Computed values

We ran r2SCAN+rVV10//rev-vdW-DF2 on the reaction Ru(acac)2* + O* → Ru(CH3C(O)CHC(CH2)O)(acac)* + OH* on Ru(10-11) (acac: acetylacetonate) (remark: this method puts whole depositions too far uphill) and found that its reaction energy (each species adsorbed separately) is -0.34 eV.
We ran r2SCAN+rVV10//rev-vdW-DF2 on dissociation of adsorbed CH3NH into CH3N* and H* on Al-terminated Al3Ti(110) (remark: not checked against measurements) and found that its reaction energy (each species adsorbed separately) is -0.07 eV.
When the reaction O-H* + MoCl5 → O-MoCl4* + HCl at a full inhibitor layer of CF3COOH (bound by CF3COOH + OH* → C2O2F3* + H2O; 3.4 per nm²) on amorphous SiO2 with 4.1 OH per 100 Å² of surface (lateral cell area: 1.45 nm²) is calculated with r2SCAN+rVV10 (remark: not checked against measurements; one patch of a glass that a learned potential made; the slab has a lower form), the reaction energy (from the separated reactants to the separated products) is 0.61 eV.
When dissociation of adsorbed Mo(cyclo[CCHCHCHCHCH])(C6H6) into Mo(C6H6)* and cyclo[CCHCHCHCHCH]* on Mo(321) is calculated with rev-vdW-DF2 (remark: this method puts whole depositions too far uphill), the reaction energy (each species adsorbed separately) is -0.20 eV.
When Al(N(CH3)2)Cl(ad) dissociation to Al(N(CH3)2)(ad) + Cl(ad) over RhAl(110) (Al/Rh termination) is calculated with optB88-vdW//rev-vdW-DF2 (remark: this method puts whole depositions too far uphill), the reaction energy (each species adsorbed separately) is 0.55 eV.
When the reaction O2* → 2 O* on Rh(111) precovered with 6.0 CO per nm² (1.01 nm² cell) is calculated with r2SCAN+rVV10//rev-vdW-DF2 (remark: not checked against measurements; the slab's lower magnetic state isn't used), the reaction energy (each species adsorbed separately) is -2.43 eV.
We ran RPBE//rev-vdW-DF2 on the reaction Ni(EtCp)* + H* → Ni* + EtCpH* on Ni-terminated δ-Ni2Si(100) (axes b < a < c) (EtCpH: 1-ethylcyclopentadiene) (remark: this method puts whole depositions too far uphill) and found that its reaction energy (each species adsorbed separately) is -0.01 eV.
We ran r2SCAN+rVV10//rev-vdW-DF2 on ligand dissociation Ir(C2H4)(acac)* → acac* + Ir(C2H4)* on the (111) facet of Ir (acac: acetylacetonate) (remark: this method puts whole depositions too far uphill) and found that its reaction energy (each species adsorbed separately) is 0.02 eV.
When the reaction Ru(dmbd)(CO)3 → RuC9H10O3* (in which its C bonds to the surface's O; Ru(dmbd)(CO)3 = tricarbonyl(2,3-dimethylbutadiene)ruthenium) on monoclinic ZrO2(-111), hydroxylated (4.5 bridging OH per nm²) (lateral cell area: 1.33 nm²) is calculated with r2SCAN+rVV10 (remark: not checked against measurements), the reaction energy (from the separated reactants to the adsorbed products, with the surface annealed) is -0.84 eV.
We ran HSE06-D3(BJ)//r2SCAN+rVV10 on the reaction GeH3* + H* → GeH2* + H2(g) (elimination from an adsorbed fragment; the group's H leaves with the other site's H) at neighbouring atoms of two dimers in one row (Si-GeH3 and Si-H) on otherwise H-covered Si(001)-2×1 (2.36 nm² cell) (remark: not checked against measurements) and found that its reaction energy (to the separated products) is 1.16 eV, its reaction energy (to the adsorbed products, before desorption) is 1.08 eV and its desorption energy of the gaseous product is 0.08 eV.
When the reaction CH3OH* → CH3O* + H* on Si-terminated IrSi(011) (axes b < a < c) is calculated with r2SCAN+rVV10//rev-vdW-DF2 (remark: not checked against measurements), the reaction energy (each species adsorbed separately) is -0.89 eV.
When the etch step F2(g) → 2 F (together on its neighbour Si), with the surface's Ge-Si and Si-H parted (the first reaction of F2 near the Ge-Si dimer bond of (*Si)2(*SiH)GeH) on Si0.5Ge0.5(100)-(2×1), with one H on each dimer atom (at a site where one Ge atom starts bonded to H at 1.54, Si at 2.40, Si at 2.41, Si at 2.44 Å, 1.22 nm² cell) is calculated with ωB97M-V//r2SCAN+rVV10 (remark: not checked against measurements; one random arrangement of the alloy; other bonds change too), the reaction energy (from the separated reactants to the product) is -7.58 eV.
When the reaction P=O + NH3 → P(NH2)-OH of one molecule with one P=O bond in phosphosilicate glass (PSG) with P:Si = 1:8 (Si32P4O74 model) (single site picked for low TS energy, d(P=O) = 1.45 Å, attacked P coordination 4 O, double-bond O coordination 1 P) is calculated with r2SCAN+rVV10 (remark: this method missed its lab check on reaction energies; the glass is a bond-switching model), the reaction energy (from the free gas and the empty glass, negative if favourable) is 0.35 eV.
When the reaction AlH2I* → AlHI* + H* on Cu(111) is calculated with optB88-vdW//rev-vdW-DF2 (remark: this method puts whole depositions too far uphill; an adsorbate has partly split), the reaction energy (each species adsorbed separately) is -0.05 eV.
When the reaction (CH3)3CN* → CH3C(CH2)(CH3)N* + H* on W(110) is calculated with rev-vdW-DF2 (remark: not checked against measurements), the reaction energy (each species adsorbed separately) is -0.32 eV.
When the elementary step MoI4* + SiI3* → MoI3* + SiI4* on Si-terminated Mo3Si(110) is calculated with optB88-vdW//rev-vdW-DF2 (remark: this method puts whole depositions too far uphill), the reaction energy (each species adsorbed separately) is -0.25 eV.
We ran optB88-vdW//r2SCAN+rVV10 on the reaction Ru(tmm)(CO)3 → Ru(tmm)(CO)2* + CO (Ru(tmm)(CO)3 = tricarbonyl(trimethylenemethane)ruthenium) at a full inhibitor layer of trimethoxy(propyl)silane (bound by Si(nPr)(OMe)3 + H* → SiC5H13O2* + CH4O; 2.0 per nm²), less one molecule per cell, on amorphous WO3 with 4.1 OH per nm² (a model of tungsten's native oxide) (1.46 nm² cell) (remark: not checked against measurements; a structure isn't fully relaxed; one patch of a glass that a learned potential made) and found that its reaction energy (from the separated reactants to the adsorbed products) is 0.66 eV.
When *CH3CH(CH2)CH3 → *CH3C(CH2)CH3 + *H on the Al/Sc-terminated Al3Sc(111) facet is calculated with r2SCAN+rVV10//rev-vdW-DF2 (remark: not checked against measurements), the reaction energy (each species adsorbed separately) is 0.21 eV.
We ran r2SCAN+rVV10//rev-vdW-DF2 on splitting of cyclo[CH(SiI2)CHCHCHCH]* into cyclopentadienyl* and SiI2* on C54-type TiSi2(111) with Si termination (remark: not checked against measurements; the surface itself rearranges) and found that its reaction energy (each species adsorbed separately) is -0.18 eV.
We ran RPBE//rev-vdW-DF2 on the decomposition of CHNH2* into CHNH* and H* over the Mo/Si-terminated (110) facet of MoSi2 in its tetragonal phase (remark: not checked against measurements) and found that its reaction energy (each species adsorbed separately) is -0.47 eV.
We ran rev-vdW-DF2 on the reaction of adsorbed Ru(OH) with adsorbed H to give adsorbed Ru and adsorbed H2O on the Al-terminated (100) surface of RuAl (remark: this method puts whole depositions too far uphill) and found that its reaction energy (each species adsorbed separately) is 0.49 eV.
When the reaction HfCpCl3 → HfCl3* + C5H5* (HfCpCl3 = trichloro(cyclopentadienyl)hafnium) on clean (111) facet of Pt (lateral cell area: 1.07 nm²) is calculated with RPBE//r2SCAN+rVV10 (remark: not checked against measurements; its electronic state is in doubt), the reaction energy (from the separated reactants to the adsorbed products) is -0.57 eV.
We ran optB88-vdW//rev-vdW-DF2 on the conversion of adsorbed CH3CH(CH2)NC(CH3)O and adsorbed oxygen into adsorbed CH3CH(CH)NC(CH3)O and adsorbed OH on Co(0001) (remark: not checked against measurements) and found that its reaction energy (each species adsorbed separately) is 0.22 eV.
When the surface reaction Mo(NH)(CO)3(ads) → MoN(CO)3(ads) + H(ads) on the Mo/N-terminated (001) plane of β-Mo2N is calculated with RPBE//rev-vdW-DF2 (remark: this method puts whole depositions too far uphill), the reaction energy (each species adsorbed separately) is 0.36 eV.
We ran rev-vdW-DF2 on Al(CH3CH(CH2)CH3)Br dissociation to Al(CH3CH(CH2)CH3) + Br on γ-TiAl(110) (Al-terminated, all species adsorbed) (remark: this method puts whole depositions too far uphill) and found that its reaction energy (each species adsorbed separately) is 0.08 eV.
We ran optB88-vdW//rev-vdW-DF2 on *CH3CH2CH3 → *CH3CH2CH2 + *H on the N/Ti-terminated TiN(100) facet (remark: not checked against measurements) and found that its reaction energy (each species adsorbed separately) is 0.99 eV.
We ran r2SCAN+rVV10//rev-vdW-DF2 on the reaction PH2* → PH* + H* on Al/Ni-terminated NiAl(110) (remark: not checked against measurements) and found that its reaction energy (each species adsorbed separately) is -0.68 eV.
We ran HSE06-D3(BJ)//r2SCAN+rVV10 on the ligand transfer F* + BCl3 → Cl* + BFCl2, which hands Cl to a top Al atom (originally bonded to 3 O and 3 F; already with 2 Cl in place of as many F) on fluorinated alpha-Al2O3(0001), 15.3 F/nm² (lateral cell area of 1.37 nm²) (remark: not checked against measurements; a state may be metastable) and found that its reaction energy (from the separated reactants to the separated products, in the surface's lowest form found) is 0.66 eV.
We ran rev-vdW-DF2 on the reaction of adsorbed NbCl with adsorbed H to give adsorbed Nb and adsorbed HCl on the Si-terminated (10-12) surface of NbSi2 (remark: this method puts whole depositions too far uphill; the surface itself rearranges) and found that its reaction energy (each species adsorbed separately) is 2.45 eV.
When the reaction SiBr2I* → SiBr2* + I* on Si-terminated ZrSi2(021) (axes c < a < b) is calculated with r2SCAN+rVV10//rev-vdW-DF2 (remark: not checked against measurements), the reaction energy (each species adsorbed separately) is -1.04 eV.
When the reaction O-[C5H13O2Si]* + HfCl4 → O-HfCl3* + [C5H13O2Si]Cl* at a full inhibitor layer of trimethoxy(propyl)silane (bound by Si(nPr)(OMe)3 + H* → SiC5H13O2* + CH4O; 2.0 per nm²) on amorphous TiO2 with 4.1 OH per 100 Å² of surface (lateral cell area: 1.46 nm²) is calculated with HSE06-D3(BJ)//r2SCAN+rVV10 (remark: not checked against measurements; one patch of a glass that a learned potential made), the reaction energy (from the separated reactants to the adsorbed products) is -0.86 eV.
We ran RPBE//rev-vdW-DF2 on the reaction TaCp(CO)4* → Ta(cyclo[CCHCHCHCH])(CO)4* + H* on Si-terminated TaSi2(10-12) (remark: this method puts whole depositions too far uphill; the surface itself rearranges) and found that its reaction energy (each species adsorbed separately) is -0.23 eV.